Simulation summary

Crystal	Symmetry	System	Method	Remark	Result
InGaZnO4	P2/m	Fe on Ga's site, Ga and Zn ordered in rows, charge 0, spin 5/2, about Cs symmetry, nucleus: Ga with 5 O at 1.87 to 2.17 Å, 3.31 Å from the atom with the most spin, mean of 2 alike	DD-PBE0 on HSE06 geometries	the isotropic part lacks core polarization	isotropic ⁶⁹Ga hyperfine coupling a 7.01 MHz; axial ⁶⁹Ga hyperfine coupling b (A∥ = a + 2b) 0.78 MHz
β-Si3N4(0001) bearing 6.0 NH2 groups and 6.0 NH groups per nm²	-	reaction N-H* + WF6 → N-WF5* + HF (first ligand exchange), in-plane supercell area 1.50 nm²	transition-state theory on rev-vdW-DF2//r2SCAN+rVV10	r2SCAN+rVV10 missed its lab check on barriers; other bonds change too	log10 of the rate of crossing the barrier in s⁻¹ (from the gas at 1 Torr, per free site, 100 °C) -1.1; log10 of the rate of crossing the barrier in s⁻¹ (from the gas at 1 Torr, per free site, 200 °C) -0.8; log10 of the rate of crossing the barrier in s⁻¹ (from the gas at 1 Torr, per free site, 300 °C) -0.5; log10 of the rate of crossing the barrier in s⁻¹ (from the gas at 1 Torr, per free site, 400 °C) -0.3; log10 of the rate constant of crossing the barrier in s⁻¹ (from the adsorbed state, 100 °C) 1.8; log10 of the rate constant of crossing the barrier in s⁻¹ (from the adsorbed state, 200 °C) 4.2